formula & space group & method & volume [Å³ per atom] \\
\hline
TaNb$_{4}$Sb$_{4}$ & I4/m, no. 87 & DFT-r2SCAN & 21 \\